Calculated properties

[DFT (LDA)] Si3CGe2 [Imm2], (100) surface, 3.6 Å film: IP = 5.1 eV
[DFT (r2SCAN)] PtCo₂Si₆(001) surface [No. 71], 17.3 Å thin film: DOS within ~0.2 eV of EF = 0.349 states/eV per atom